beta-SiC, manganese substitutional on carbon by DD-RSH-CAM (remark: this method missed its lab check on levels) -> emission FWHM at 300 K for hole capture in charge state +1 0.42 eV
monoclinic HfO2 (P21/c), interstitial Ti by HSE06 (remark: a lower state may be missing; this method missed its lab check on levels) -> emission FWHM at 300 K for hole capture in charge state +2 0.63 eV
ferroelectric orthorhombic zirconium dioxide, Niᵢ by HSE06 (remark: a lower state may be missing; this method missed its lab check on levels) -> emission FWHM at 300 K for hole capture in charge state +1 0.73 eV
ordered Hf₀.₅Zr₀.₅O₂ (P-1), Ta(Zr), alloy with an ordered atomic arrangement by DD-RSH-CAM (remark: this method missed its lab check on levels) -> emission FWHM at 300 K for hole capture in charge state 0 0.69 eV
wurtzite AlN (P63mc), Cd on Al's site by DD-RSH-CAM (remark: this method missed its lab check on levels) -> FWHM at 300 K of the luminescence from electron capture by a centre of charge 0 0.59 eV